With r²SCAN with HSE06 band edges, we obtain for W in an interstitial position (Wᵢ) in monoclinic HfO₂ (remark: a lower state may be missing; spin-orbit coupling matters here, and is left out; less sure for a partly filled d or f shell; a charge may not be stable; the host's gap may be too narrow) a transition level above valence band (0/-1) of 4.96 eV, a transition level below conduction band (0/-1) of 0.73 eV, a transition level above valence band (-1/-2) of 5.01 eV and a transition level below conduction band (-1/-2) of 0.68 eV.
With HISS, we obtain for the Mg–vacancy complex (Mg_{Ga}–V_{N}) in hexagonal GaN (M_tot = 0 μ_B at q = +2, M_tot = 1 μ_B at q = +1) (remark: one charge is never the lowest (negative U); this method missed its lab check) a transition level above valence band (+2/+1) of 1.27 eV and a transition level below conduction band (+2/+1) of 2.79 eV.